Calculated properties

[Meep, on r2SCAN with the gap of HSE06] GdVO4 in I41/amd, gap: HSE06, wavelength: 229, period: 92, width: 28, height: 138: wire-grid extinction ratio at 229 nm = 18.1 dB, wire-grid transmittance at 229 nm = 51 %